Computed values

Compound & Functional & Calculated band gap [eV] \\
\hline
antiperovskite Co$_{3}$ZnN & r²SCAN & 0.00 \\